Calculated properties

## Si(100)-(2×1), with one Cl on each dimer atom, etch step Cl(g) → Cl (on its neighbour Si), with the surface's Si-Si parted (the first reaction of Cl• near the C-Si back bond of (*Si)2CCl2; once the site has reacted with 1 Cl2; C in place of the reacting Si atom), 1.18 nm² cell
r2SCAN+rVV10 results
remark: includes the strain of a crowded layer; its electronic state is in doubt; the etchant has already bound at the start; the saddle may be that of another motion; without the halogen atom's spin-orbit coupling
ZPE correction to the transition-state energy (vs. separated reactants): 0.00 eV

## bare θ-TaN(0001), ending in Ta, etch step SF6(g) → 3 F (each on 1 Ta) + SF3 (near the surface, with no covalent bond to it), where the SF3 is held as a cation (SF6 breaking its S-F bond), 0.89 nm² cell
r2SCAN+rVV10 results
remark: its electronic state is in doubt; the surface is metastable, as it has a lower form
ZPE correction to the transition-state energy (vs. separated reactants): -0.09 eV
ΔZPE_ads (before reaction): 0 eV
reaction ZPE change, ΔZPE_rxn (product minus separated reactants): -0.17 eV

## amorphous-phase SiO<sub>2</sub>, θ(F) = 4.1 nm⁻², etch step (*O)2SiF2 + Cl(g) → (*O)SiClF2 + *O• (Cl• breaking the Si-O back bond, from the Si side), at a site where one Si atom starts bonded to F at 1.56, F at 1.58, O at 1.60, O at 1.61 Å, 1.45 nm² cell
r2SCAN+rVV10 results
remark: one patch of a glass that a learned potential made; one site of one small amorphous model; the surface is metastable, as it has a lower form; without the halogen atom's spin-orbit coupling
ZPE correction to the transition-state energy (vs. separated reactants): -0.04 eV
ΔZPE_ads (before reaction): 0.01 eV
reaction ZPE change, ΔZPE_rxn (product minus separated reactants): -0.02 eV

## BSG oxide with a 4:15 B-to-Si atomic ratio (simulation cell Si<sub>30</sub>B<sub>8</sub>O<sub>72</sub>), reaction Si-O + HCl → Si-Cl + H-O of one molecule with one Si-O bond, at one 1.61 Å bond picked as typical, with the attacked Si bonded to 4 O, and the leaving O to 2 Si at an angle of 144° to the bond
r2SCAN+rVV10 results
remark: the glass is a bond-switching model; rough, as the saddle's unstable mode wasn't resolved
ZPE(TS) − ZPE(free gas) − ZPE(empty glass): 0.12 eV